Simulation summary

Task: estimate the r2SCAN ΔSCF on r2SCAN+rVV10 geometries result for a surface Ru atom (bonded to 6 Al and 4 Ru, and to S of the adsorbate; 0.1 Å above the adsorbate-free surface's top heavy atom; one of 2 alike) beside intact adsorbed EtSH on bare RuAl(110) (coverage 1.00 per nm²) (remark: its lab check passed, but had no case like this; at best metastable, as a reacted form is lower).
Answer: XPS chemical shift of Ru 3d5/2 from the substrate component 0.23 eV, initial-state part of BE(Ru 3d5/2) − BE(substrate Ru 3d5/2) 0.30 eV and ΔBE_final(Ru 3d5/2) vs. substrate peak -0.07 eV